formula; space group; theory; magnetization [T]
CaNp(PO4)2; C2; r2SCAN+U; 0.23